With ωB97M-V//ωB97X-D3(BJ), we obtain for the gas-phase dissociative ionization e⁻ + Ru(EtCp)(CO)2 → Ru(CO)2⁺ + EtCp + 2 e⁻ (remark: not checked against measurements) an E$_{th}$ (thermochemical, 0 K) of 11.38 eV.
Calculations on electron-impact cracking of MoF$_3$(NH$_2$) gas to MoF$_3$⁺ + NH$_2$ + 2e⁻ with ωB97M-V//ωB97X-D3(BJ) (remark: not checked against measurements) yield an E$_{th}$ (thermochemical, 0 K) of 12.41 eV.